Simulation summary

crystal	symmetry	case	method	remark	E − E(Pm ordering) [meV/atom]
Hf1 O5 W1	C2/m	86% unlike-species pairs, Cm ordering	PBE	doubtful: it includes the strain energy of another functional's geometry	-79.21
ordered PbSe0.5Te0.5	P2/m	P4/mmm ordered phase	PBE	-	21.98